Calculated properties

SG4 run on hexagonal Cu2Hf (P6/mmm, No. 191), biaxially strained by +0.75% in the (0001) plane finished: min. optical phonon freq. at Γ (imag. as negative) = 113.1 cm^-1
PBEsol run on hexagonal MgNiSc (P-62m, No. 189) finished: min. optical phonon freq. at Γ (imag. as negative) = 99.68 cm^-1, phonon-limited in-plane resistivity ρab at 300 K = 122.5 μΩ·cm, phonon-limited electrical resistivity ρc at 300 K = 50.46 μΩ·cm, λep = 0.609, mean free path le of conduction electrons at 300 K = 2.227 nm
PBEsol run on titania(B), shear strain of +2.25% between the [001] and [010] directions finished: min. optical phonon freq. at Γ (imag. as negative) = 120.3 cm^-1, orientationally averaged electronic relative permittivity εr,∞ = 6.077, zero-frequency electronic refractive index (directional average) = 2.465; vs experiment: unstrained TiO2 (phase not stated): refractive index = 2.7 (at 632 nm, 298 K); unstrained TiO2 (rutile, P42/mnm): electronic permittivity = 7.37 (weighted mean over directions)
HSE06 run on orthorhombic Zr3SiSe (Cmcm, No. 63) finished: min. optical phonon freq. at Γ (imag. as negative) = 81.29 cm^-1
PBEsol run on hexagonal mercuric telluride (HgTe) (P6_3/mmc, No. 194) finished: min. optical phonon freq. at Γ (imag. as negative) = 47.76 cm^-1
PET-MAD-S 1.6 (machine-learned potential) run on orthorhombic GaAu2Y2 (Cmmm, No. 65) finished: min. optical phonon freq. at Γ (imag. as negative) = 62.23 cm^-1
PBEsol run on rhombohedral FeLiF6 (R-3, No. 148), lattice parameters set to LiOsF6 values finished: min. optical phonon freq. at Γ (imag. as negative) = 41.96 cm^-1
r2SCAN+D3(BJ)-ATM run on trigonal potassium fluorozirconate (K2ZrF6) (P-31m, No. 162) finished: min. optical phonon freq. at Γ (imag. as negative) = -39.30 cm^-1, orientationally averaged electronic relative permittivity εr,∞ = 1.971, zero-frequency electronic refractive index (directional average) = 1.404, birefringence (ne − no) = -0.004; vs experiment: K2ZrF6 (monoclinic, C2/c): refractive index = 1.455 (at 589 nm)
PBEsol run on A15 PtV3 (Pm-3n, No. 223), -0.75% [110] uniaxial strain finished: min. optical phonon freq. at Γ (imag. as negative) = 91.36 cm^-1
r2SCAN run on cubic Fe2SrBaC6 (Fm-3m, No. 225) (remark: doubtful) finished: min. optical phonon freq. at Γ (imag. as negative) = -34.39 cm^-1
r2SCAN run on tetragonal ZnAlCu2Mg8 (P422, No. 89), -0.5% [001] uniaxial strain finished: min. optical phonon freq. at Γ (imag. as negative) = 102.2 cm^-1
LDA run on rhombohedral RbCsHCl (R3m, No. 160), biaxially strained by +0.8% in the (0001) plane finished: min. optical phonon freq. at Γ (imag. as negative) = 57.52 cm^-1